First-principles data

SiC7 in P-42m, no. 111, H_C (site 1 of 3), 1-in-28 doping, with +0.8% equibiaxial strain parallel to (001) by PET-OMat-S (machine-learned potential) -> substitution energy E_sub 0.3 eV